Ga2SiTe [P-4m2] was studied in r2SCAN, where its B0 equals 58 GPa.
Within HSE06, Pb2Cu4CdZnSe8 [P-42m] is found to have a calculated E_gap of 0.00 eV.
Within HSEsol, Ag16Cd7TcSi8O32 [P1] is found to have a calculated Eg^dir of 1.20 eV, a ρ of 6.62 g/cm³ and a formation energy with respect to competing phases of 120 meV per atom.
ScMnPt6 [Fm-3m] was studied in r2SCAN, where its calculated E_gap equals 0.00 eV.